Task: estimate the r2SCAN+rVV10 result for a vacuum-separated Hf0.5Zr0.5O2 (110) slab containing 12 cation planes and constructed from the tetragonal structure (space group P42/nmc) (indices in the a, b, c = 3.6, 3.6, 5.2 Å setting, Hf/Zr alternating plane by plane, adsorbate-free) (remark: not checked against measurements; it may have no barrier to the lower form; only metastable).
Answer: energy above the lowest structure found for this film 99 meV per cation and magnitude of the difference between its faces' vacuum levels 0.01 eV